{"formula": "ScTe", "sg": "P6₃/mmc", "case": "Sn_Sc, doped with 6.25% tin", "xc": "HISS", "density of states N(E) averaged over approximately EF ± 0.4 eV [states/eV per atom]": 0.441}
{"formula": "Rh₃Cr", "sg": "P6̄m2", "case": "(112̄0) slab, 8.0-Å-thick slab", "xc": "MACE-MPA-0 (machine-learned potential)", "E_surf [J m⁻²]": 2.49}
{"formula": "CoMnCrSi", "sg": "F4̄3m", "xc": "DFT (PBEsol)", "remark": "doubtful", "lattice constant a [Å]": 5.594, "ρ_calc [g/cm3]": 7.360, "mean nearest-neighbor separation [Å]": 2.422, "minimum interatomic distance [Å]": 2.422}
{"formula": "CaY2Te3", "sg": "P-3m1", "case": "neutral Te-on-Ca antisite, 24-atom cell", "xc": "PBEsol+SOC", "density of states N(E) averaged over approximately EF ± 0.4 eV [states/eV per atom]": 0.425}
{"formula": "AlGa₃In₂As₆", "sg": "Pmm2", "case": "neutral In_Ga (site 2 of 2), 48 atoms per supercell", "xc": "mBEEF", "calculated widest band gap in the vicinity of the Fermi level [eV]": 0.602, "calculated ε(lowest unoccupied) − ε(highest occupied) [eV]": 0.602}
{"formula": "SrRuGa", "sg": "P4/nmm", "case": "(101) surface, 11.3 Å film", "xc": "hybrid DFT (HSE06)", "remark": "doubtful: it includes the strain energy of another functional's geometry", "E_surf [J m⁻²]": 1.08}
{"formula": "AgY₂Se", "sg": "Cmcm", "xc": "DFT (PBEsol)", "lowest optical-branch frequency at the BZ center (negative for an imaginary mode) [cm-1]": 43.77}
{"formula": "Zn₂AgY₅", "sg": "Fmmm", "xc": "rev-vdW-DF2", "density of states N(E) averaged over approximately EF ± 0.4 eV [states/eV per atom]": 1.187}
{"formula": "ordered In₀.₃₇₅Ga₀.₂₅Al₀.₃₇₅P", "sg": "Pm", "case": "Tl_In (site 2 of 3), doped with 8.33% thallium", "xc": "hybrid DFT (HSE06)", "lattice constant a [Å]": 6.895, "length of lattice vector b [Å]": 3.981, "unit-cell edge length c [Å]": 13.24, "avg. dopant–NN distance (4 neighbors) [Å]": 2.548, "ΔV_atom/V_atom [%]": 0.129}
{"formula": "ordered Hf₀.₈Ti₀.₂C", "case": "(100) film, ~7 Å slab cut parallel to {310} of the cubic parent structure, with B occupying the outermost C sites", "xc": "DFT (r2SCAN)", "electron work function [eV]": 3.96}
{"formula": "Zn₂Ni₃Ti", "sg": "P3̄m1", "case": "Ag_Zn (site 1 of 3), 1/12 substitution", "xc": "hybrid DFT (HSE06)", "density of states N(E) averaged over approximately EF ± 0.4 eV [states/eV per atom]": 0.500}
{"formula": "Cr₃Zn₂O₈", "sg": "C2/m", "xc": "DFT (PBEsol)", "density of states N(E) averaged over approximately EF ± 0.4 eV [states/eV per atom]": 0.493, "spin polarization near EF [%]": 99.99, "maximum spin magnetic moment on a single atom [μB]": 1.862}